Calculated properties

formula; case; functional; remark; result
H2 adsorbed on Si-terminated HfSi(210) (axes b < c < a); -; rev-vdW-DF2; -; "ΔE_ZPE upon adsorption 0.12 eV; adsorbate net charge from Bader charge analysis -0.07 e; ΔΦ (after minus before adsorption) at one adsorbate per 1.07 nm² -0.13 eV; ω_max of the adsorbate (harmonic) 3591 1/cm"
NH3 adsorbed on the Si-terminated (112) surface of tetragonal MoSi2; -; rev-vdW-DF2; -; "ΔE_ZPE upon adsorption 0.11 eV; adsorbate net charge from Bader charge analysis 0.03 e; ΔΦ (after minus before adsorption) at one adsorbate per 1.24 nm² -1.02 eV; ω_max of the adsorbate (harmonic) 3418 1/cm"
WBr4 adsorbed on the Si-terminated (112) surface of tetragonal WSi2; -; rev-vdW-DF2; the surface itself rearranges; "ΔE_ZPE upon adsorption 0.02 eV; adsorbate net charge from Bader charge analysis -0.92 e; ΔΦ (after minus before adsorption) at one adsorbate per 1.24 nm² 0.53 eV; ω_max of the adsorbate (harmonic) 204 1/cm"
Al(iPr-amd)Cl2* on the mixed Al/Co termination of CoAl(110); iPr-amd: N,N'-diisopropylacetamidinate; rev-vdW-DF2; the program warned about an electronic state; "ΔE_ZPE upon adsorption -0.04 eV; adsorbate net charge from Bader charge analysis -0.27 e; ΔΦ (after minus before adsorption) at one adsorbate per 1.6 nm² -0.73 eV; ω_max of the adsorbate (harmonic) 3152 1/cm"
CH3NCH2(ads) on Al3Ta(110) with Al termination; -; rev-vdW-DF2; -; "ΔE_ZPE upon adsorption 0.05 eV; adsorbate net charge from Bader charge analysis -1.43 e; ΔΦ (after minus before adsorption) at one adsorbate per 1.4 nm² -0.22 eV; ω_max of the adsorbate (harmonic) 2990 1/cm"
TaI4* on the N-terminated ε-TaN(10-11) surface; -; rev-vdW-DF2; some starts fell apart, so it may be short-lived; "ΔE_ZPE upon adsorption 0.02 eV; adsorbate net charge from Bader charge analysis -0.55 e; ΔΦ (after minus before adsorption) at one adsorbate per 1.12 nm² 0.56 eV; ω_max of the adsorbate (harmonic) 192 1/cm"
SiH2Br2(ads) on Mo(111); -; rev-vdW-DF2; some starts fell apart, so it may be short-lived; "ΔE_ZPE upon adsorption -0.04 eV; adsorbate net charge from Bader charge analysis -0.13 e; ΔΦ (after minus before adsorption) at one adsorbate per 1.2 nm² -0.57 eV; ω_max of the adsorbate (harmonic) 2150 1/cm"
CH3Br on Al/Sc-terminated Al3Sc(111); -; rev-vdW-DF2; -; "ΔE_ZPE upon adsorption 0.01 eV; adsorbate net charge from Bader charge analysis -0.09 e; ΔΦ (after minus before adsorption) at one adsorbate per 1.16 nm² -0.52 eV; ω_max of the adsorbate (harmonic) 3102 1/cm"
CH3CH(CH3)NCHCHNC(CH2)CH3* on the Ni-terminated δ-Ni2Si(100) surface (axes b < a < c); -; rev-vdW-DF2; -; "ΔE_ZPE upon adsorption 0.03 eV; adsorbate net charge from Bader charge analysis -1.02 e; ΔΦ (after minus before adsorption) at one adsorbate per 1.57 nm² -0.95 eV; ω_max of the adsorbate (harmonic) 3110 1/cm"
CO2 on a NiSi(010) surface terminated by both Ni and Si atoms (indexed with b < a < c); -; rev-vdW-DF2; -; "ΔE_ZPE upon adsorption 0 eV; adsorbate net charge from Bader charge analysis -1.45 e; ΔΦ (after minus before adsorption) at one adsorbate per 1.16 nm² 0.59 eV; ω_max of the adsorbate (harmonic) 1707 1/cm"
SiH3Br(ads) on NbSi2(10-12) with Si termination; -; rev-vdW-DF2; -; "ΔE_ZPE upon adsorption -0.02 eV; adsorbate net charge from Bader charge analysis -0.58 e; ΔΦ (after minus before adsorption) at one adsorbate per 1.53 nm² 0.07 eV; ω_max of the adsorbate (harmonic) 2118 1/cm"
BH2OC(CH3)(CHC(CH3)(O)) adsorbed on Ni(111); -; rev-vdW-DF2; -; "ΔE_ZPE upon adsorption -0.16 eV; adsorbate net charge from Bader charge analysis -0.82 e; ΔΦ (after minus before adsorption) at one adsorbate per 0.85 nm² -1.03 eV; ω_max of the adsorbate (harmonic) 3072 1/cm"
cyclo[CH2CH2CH2CH2CH2CH2]* on Cu(111); -; rev-vdW-DF2; -; "ΔE_ZPE upon adsorption -0.04 eV; adsorbate net charge from Bader charge analysis -0.02 e; ΔΦ (after minus before adsorption) at one adsorbate per 0.9 nm² -0.56 eV; ω_max of the adsorbate (harmonic) 2958 1/cm"
SiI3N(CH3)2 adsorbed on Si-terminated ZrSi2(021) (axes c < a < b); -; rev-vdW-DF2; some starts fell apart, so it may be short-lived; "ΔE_ZPE upon adsorption 0 eV; adsorbate net charge from Bader charge analysis -0.13 e; ΔΦ (after minus before adsorption) at one adsorbate per 0.92 nm² -0.74 eV; ω_max of the adsorbate (harmonic) 3018 1/cm"
TiI4 on Si-terminated C54-TiSi2(111); -; rev-vdW-DF2; some starts fell apart, so it may be short-lived; "ΔE_ZPE upon adsorption 0 eV; adsorbate net charge from Bader charge analysis -0.37 e; ΔΦ (after minus before adsorption) at one adsorbate per 1.36 nm² 0.27 eV; ω_max of the adsorbate (harmonic) 248 1/cm"
IrCl(CO)3 on the Si-terminated IrSi(011) surface (axes b < a < c); -; rev-vdW-DF2; some starts fell apart, so it may be short-lived; "ΔE_ZPE upon adsorption -0.01 eV; adsorbate net charge from Bader charge analysis -1.12 e; ΔΦ (after minus before adsorption) at one adsorbate per 1.57 nm² 0.20 eV; ω_max of the adsorbate (harmonic) 2035 1/cm"
CH3NCH2 adsorbed on Sc/Si-terminated ScSi(010) (axes c < a < b); -; rev-vdW-DF2; the program warned about an electronic state; "ΔE_ZPE upon adsorption -0.04 eV; adsorbate net charge from Bader charge analysis -1.10 e; ΔΦ (after minus before adsorption) at one adsorbate per 1.16 nm² 0.41 eV; ω_max of the adsorbate (harmonic) 2967 1/cm"
N2 adsorbed on Ru(10-15); -; rev-vdW-DF2; -; "ΔE_ZPE upon adsorption 0.04 eV; adsorbate net charge from Bader charge analysis -1.07 e; ΔΦ (after minus before adsorption) at one adsorbate per 1.35 nm² 0.06 eV; ω_max of the adsorbate (harmonic) 995 1/cm"
Co(CO)4 on Co/Si-terminated CoSi2(110); -; rev-vdW-DF2; "a pose with a barely broken bond is lower; some starts fell apart, so it may be short-lived"; "ΔE_ZPE upon adsorption 0.01 eV; adsorbate net charge from Bader charge analysis -1.15 e; ΔΦ (after minus before adsorption) at one adsorbate per 1.21 nm² 0.17 eV; ω_max of the adsorbate (harmonic) 2047 1/cm"
SiH3CH2CHCH2 adsorbed on Si-terminated NiSi2(111); -; rev-vdW-DF2; -; "ΔE_ZPE upon adsorption 0.04 eV; adsorbate net charge from Bader charge analysis -1.10 e; ΔΦ (after minus before adsorption) at one adsorbate per 1.15 nm² -0.11 eV; ω_max of the adsorbate (harmonic) 2958 1/cm"
Rh(CH2CHCH2)(CO)2 adsorbed on Rh(111); -; rev-vdW-DF2; -; "ΔE_ZPE upon adsorption 0 eV; adsorbate net charge from Bader charge analysis -0.11 e; ΔΦ (after minus before adsorption) at one adsorbate per 1.01 nm² -0.55 eV; ω_max of the adsorbate (harmonic) 3114 1/cm"
AlF2I(ads) on Al3Ti(110) with Al termination; -; rev-vdW-DF2; -; "ΔE_ZPE upon adsorption 0.01 eV; adsorbate net charge from Bader charge analysis -1.20 e; ΔΦ (after minus before adsorption) at one adsorbate per 1.4 nm² 0.47 eV; ω_max of the adsorbate (harmonic) 483 1/cm"
N2 adsorbed on Al/Ir-terminated IrAl(110); -; rev-vdW-DF2; -; "ΔE_ZPE upon adsorption 0.07 eV; adsorbate net charge from Bader charge analysis -0.23 e; ΔΦ (after minus before adsorption) at one adsorbate per 1.02 nm² 0.01 eV; ω_max of the adsorbate (harmonic) 2147 1/cm"
SiI3OC(CH3)(CHC(CH3)(O)) adsorbed on the Si termination of PtSi(011) (unit cell with b < a < c); -; rev-vdW-DF2; a lower, chelated state may have been missed; "ΔE_ZPE upon adsorption 0 eV; adsorbate net charge from Bader charge analysis -1.32 e; ΔΦ (after minus before adsorption) at one adsorbate per 1.58 nm² -0.36 eV; ω_max of the adsorbate (harmonic) 3069 1/cm"